Computed values

With r²SCAN, we obtain for Mn<sub>2</sub>Fe<sub>4</sub>GeSi [R-3m] an average Bader charge of Mn of 0.44 e, an average Bader charge of Fe of -0.07 e, an average Bader charge of Ge of -0.41 e and an average Bader charge of Si of -0.20 e.
With r²SCAN, we obtain for Zr<sub>2</sub>Pd<sub>2</sub>SnGe [Pm] an average Bader charge of Zr of 1.70 e, an average Bader charge of Pd of -1.34 e, an average Bader charge of Sn of -0.23 e and an average Bader charge of Ge of -0.48 e.
With r2SCAN+U, we obtain for TlFeMo<sub>2</sub>O<sub>8</sub> [Pnma] an average Bader charge of Tl of 0.85 e, an average Bader charge of Fe of 2.05 e, an average Bader charge of Mo of 2.77 e and an average Bader charge of O of -1.06 e.
With r2SCAN+rVV10, we obtain for Na<sub>2</sub>Cr<sub>2</sub>VTe<sub>6</sub> [C2/m] an average Bader charge of Na of 0.84 e, an average Bader charge of Cr of 1.01 e, an average Bader charge of V of 1.20 e and an average Bader charge of Te of -0.82 e.
With r²SCAN, we obtain for CaIr<sub>5</sub>Zn<sub>7</sub> [Imm2] an average Bader charge of Ca of 1.43 e, an average Bader charge of Ir of -0.83 e and an average Bader charge of Zn of 0.39 e.
With r²SCAN, we obtain for RaPd(IO<sub>3</sub>)<sub>4</sub> [P1] an average Bader charge of Ra of 1.75 e, an average Bader charge of Pd of 0.99 e, an average Bader charge of I of 2.67 e and an average Bader charge of O of -1.12 e.
With r2SCAN+rVV10, we obtain for C<sub>9</sub>H<sub>14</sub>CdKN<sub>3</sub>O<sub>10</sub> [P-1] an average Bader charge of K of 0.90 e, an average Bader charge of Cd of 1.34 e, an average Bader charge of C of 1.10 e, an average Bader charge of O of -1.26 e, an average Bader charge of N of -1.30 e and an average Bader charge of H of 0.31 e.
Calculations on Bi<sub>2</sub>PaMoO<sub>8</sub> [Cmmm] with r²SCAN yield an average Bader charge of Bi of 2.02 e, an average Bader charge of Pa of 2.97 e, an average Bader charge of Mo of 2.56 e and an average Bader charge of O of -1.20 e.
Calculations on LaMg<sub>2</sub>TaN<sub>4</sub> [Pmn2<sub>1</sub>] with r²SCAN yield an average Bader charge of La of 1.90 e, an average Bader charge of Mg of 1.70 e, an average Bader charge of Ta of 2.42 e and an average Bader charge of N of -1.93 e.
Calculations on C<sub>5</sub>H<sub>11</sub>GdO<sub>8</sub> [P2<sub>1</sub>/m] with r2SCAN+rVV10 yield an average Bader charge of Gd of 2.29 e, an average Bader charge of H of 0.28 e, an average Bader charge of C of 0.98 e and an average Bader charge of O of -1.29 e.
Calculations on Ru<sub>3</sub>Sn<sub>7</sub> [Im-3m] with r²SCAN yield an average Bader charge of Ru of -0.83 e and an average Bader charge of Sn of 0.35 e.
With r2SCAN+rVV10, we obtain for LiIn2S3I [Cm] an average Bader charge of Li of 0.89 e, an average Bader charge of In of 1.31 e, an average Bader charge of S of -1.01 e and an average Bader charge of I of -0.49 e.
With r2SCAN+rVV10, we obtain for Rb<sub>4</sub>CrS<sub>4</sub> [P4<sub>2</sub>/nmc] an average Bader charge of Rb of 0.81 e, an average Bader charge of Cr of 1.38 e and an average Bader charge of S of -1.15 e.
Calculations on C<sub>20</sub>H<sub>17</sub>NO [P-1] with r2SCAN+rVV10 yield an average Bader charge of C of 0.08 e, an average Bader charge of H of 0.05 e, an average Bader charge of O of -1.19 e and an average Bader charge of N of -1.29 e.
Calculations on TiTaNi<sub>4</sub> [P4/mmm] with r²SCAN yield an average Bader charge of Ti of 1.41 e, an average Bader charge of Ta of 1.27 e and an average Bader charge of Ni of -0.67 e.
Calculations on MnAg<sub>3</sub>Au<sub>12</sub> [P4/mmm] with r²SCAN yield an average Bader charge of Mn of 1.10 e, an average Bader charge of Ag of 0.29 e and an average Bader charge of Au of -0.16 e.
With r²SCAN, we obtain for NaLuP<sub>2</sub>S<sub>6</sub> [P-1] an average Bader charge of Na of 0.89 e, an average Bader charge of Lu of 2.02 e, an average Bader charge of P of 1.37 e and an average Bader charge of S of -0.94 e.
Calculations on TiTa<sub>4</sub>Nb [P-3m1] with r²SCAN yield an average Bader charge of Ti of 1.02 e, an average Bader charge of Ta of -0.26 e and an average Bader charge of Nb of 0.03 e.
With r2SCAN+U, we obtain for Ra4YMn3O12 [No. 166] an average Bader charge of Ra of 1.65 e, an average Bader charge of Y of 2.20 e, an average Bader charge of Mn of 1.97 e and an average Bader charge of O of -1.23 e.
With r²SCAN, we obtain for BaAg<sub>2</sub>PdF<sub>6</sub> [C2/m] an average Bader charge of Ag of 0.77 e, an average Bader charge of Ba of 1.72 e, an average Bader charge of Pd of 1.11 e and an average Bader charge of F of -0.73 e.
With r²SCAN, we obtain for FrGaH3 [C2/m] an average Bader charge of Fr of 0.83 e, an average Bader charge of Ga of 0.66 e and an average Bader charge of H of -0.50 e.
With r²SCAN, we obtain for LaPdPt<sub>2</sub>Al<sub>2</sub> [P-3m1] an average Bader charge of La of 1.66 e, an average Bader charge of Pd of -0.80 e, an average Bader charge of Pt of -2.36 e and an average Bader charge of Al of 1.93 e.
With r2SCAN+rVV10, we obtain for K3LaY2Se6 [C2/m] an average Bader charge of K of 0.80 e, an average Bader charge of La of 1.85 e, an average Bader charge of Y of 1.98 e and an average Bader charge of Se of -1.37 e.
Calculations on La<sub>3</sub>YIn [Cmcm] with r²SCAN yield an average Bader charge of La of 0.35 e, an average Bader charge of Y of 0.75 e and an average Bader charge of In of -1.80 e.